DFT results

Crystal & Case & Method & Mean IAO-derived total charge carried by the outer-shell waters [e] \\
\hline
aqueous [Ru(OH)2(H2O)4] & octahedral, singlet & ωB97M-V/SMD//B3LYP-D4 with 12 explicit outer waters & -0.14 \\